Calculated properties

| Crystal | Symmetry | System | Functional | Remark | Result |
|---|---|---|---|---|---|
| GaInNb6 | Pm-3, no. 200 | - | r²SCAN | doubtful: the cell's symmetry or starting geometry may have kept it from a lower structure | minimum distance from Nb to its nearest neighbors 2.543 angstrom; maximum distance from Nb to its first-shell neighbors 3.205 angstrom |
| FeMnGe | Pmmn, no. 59 | (001) in-plane biaxial strain of +2.4% | PBEsol | - | strain energy Es 11.30 meV per atom; average of the two in-plane principal stresses (tension taken as positive) 5.907 GPa |